Simulation summary

Formula & Space group & Method & Mixing energy relative to MgHg$_{3}$SeTe$_{3}$ and MgHg$_{3}$STe$_{3}$ in the R3m structure [meV atom⁻¹] \\
\hline
Mg2Hg6SeSTe6 & Pm & SG4 & -1.048 \\